Simulation summary

Compound; System; Functional; Remark; Reaction energy ΔE for taking up the ligand [eV]
fluorinated (111) facet of bixbyite Y₂O₃ carrying 3.1 F per square nanometre; reaction YI2* + F* + SiI4(g) → YI3* + SiFI3(g) at a top Y atom (originally bonded to 3 O and 3 F), 1.94 nm² supercell; ωB97M-V//r2SCAN+rVV10; "not checked against measurements; a state may be metastable"; -0.27
fluorinated α-Al2O3(0001), with 10.2 F per nm²; reaction Al(OiPr)2* + F* + iPrOH(g) → Al(OiPr)3* + HF(g) at a top Al atom (originally bonded to 3 F and 3 O), in a rebuilt form of the surface, 1.37 nm² cell; ωB97M-V//r2SCAN+rVV10; "not checked against measurements; the surface has many rebuilt forms, and lower ones may exist"; -0.04
(100) surface of HfF₄; reaction Hf* + N2H4(g) → Hf(N2H4)* at a top Hf atom (originally bonded to 6 F), 1.52 nm² supercell; r2SCAN+rVV10; not checked against measurements; -2.09
bare (110) surface of rutile GeO₂; reaction Ge(HCOO)3* + HCOOH(g) → Ge(HCOO)4* + H* (on O) at a top Ge atom (originally bonded to 5 O), 1.43 nm² supercell; r2SCAN+rVV10; "not checked against measurements; a state may be metastable; sensitive to the slab's thickness"; -0.49
(100) surface of HfF₄; reaction Hf(dmae)2* + F* + Hdmae(g) → Hf(dmae)3* + HF(g) (dmae = 2-dimethylaminoethoxide) at a top Hf atom (originally bonded to 6 F), 1.52 nm² supercell; ωB97M-V//r2SCAN+rVV10; "not checked against measurements; a state may be metastable"; -0.02
sixfold-coordinated site on the α-AlF₃ (01-12) surface; reaction Al* + F* + Hhfac(g) → Al(hfac)* + HF(g) at a top Al atom (originally bonded to 6 F), 1.92 nm² supercell; r2SCAN+rVV10; not checked against measurements; -1.24
amorphous SiO₂ with a free OH coverage of 1.4 per nm²; reaction Si(Me2amd)* + H(Me2amd)(g) → Si(Me2amd)2* + H* (on O) (Me2amd = N,N'-dimethylacetamidinate) at a top Si atom (originally bonded to 4 O), 1.45 nm² supercell; RPBE//r2SCAN+rVV10; "not checked against measurements; a state may be metastable; another Si also takes a fifth neighbour, which the equation doesn't show; one patch of a glass that a learned potential made; the site is in a strained three-membered ring; the surface is metastable, as it has a lower form"; 0.00
CoCl₂(10-14) carrying one additional CoCl₂ formula unit; reaction Co* + Cl* + HBr(g) → CoBr* + HCl(g) at the added Co atom (originally bonded to 4 Cl), 1.49 nm² supercell; r2SCAN+rVV10; not checked against measurements; -0.14